Simulation summary

Crystal, Space group, Method, Visible transmittance T_vis at a film thickness of 10 nm [%]
Ni2 Rh1 Sr1, R-3m, r²SCAN, 28
Ag1 As2 Ba1 Cu1, I-4m2, r²SCAN, 32
Br4 Na1 Te1, Cccm, r2SCAN+rVV10, 69
Bi1 Ca2 Ir1 N1, P4/mmm, r²SCAN, 44
NdTe2Se, Cmcm, r2SCAN+rVV10, 55
Hf1 Mg2 N6 Ta3, C2/m, r²SCAN, 44
BaGa4Ge3, P4/mmm, r²SCAN, 17
Ba2 Bi2 In2 P1, C2/m, r2SCAN+rVV10, 35
AgTe2Se3, I4/mmm, r2SCAN+rVV10, 24
SrAg6Sb2, P4/mmm, r²SCAN, 38
HoSe2, P4/nmm, r²SCAN, 68
hafnium ditelluride (HfTe2), R-3m, r2SCAN+rVV10, 48
O1 Sb2 Sr3, Cmcm, r2SCAN+rVV10, 75
F3 O1 Re1, P4_2/mnm, r2SCAN+rVV10, 83
Bi1 Mg3 N1, C2/m, r²SCAN, 34
Ir1 Si3 Sr2, Fmmm, r²SCAN, 47
CaAu2, Imma, r²SCAN, 31
O2 Sb1 V1, C2/m, r2SCAN+U, 46
ordered Na0.5Li1.5Ge, Pnma, r²SCAN, 59
La1 Te6 Y1, Amm2, r2SCAN+rVV10, 57
Ba2 Sb3, Immm, r2SCAN+rVV10, 32
Hg2SnI2, Cmmm, r2SCAN+rVV10, 49
CaF, P4/nmm, r2SCAN+rVV10, 83
CaIr3Si2, P6/mmm, r²SCAN, 30
Au1 Ba2 Ir1 N1, P4/mmm, r2SCAN+rVV10, 41
Ca1 Mg1 Pt2 Si2, P-3m1, r²SCAN, 40
ordered Cs0.5Rb0.5Po2, P4/mmm, r2SCAN+rVV10, 67
ScAsSe, I4/mmm, r²SCAN, 30
Li2 Pt1, P6/mmm, r²SCAN, 23
As1 Ca1 Sb1, Cmcm, r2SCAN+rVV10, 41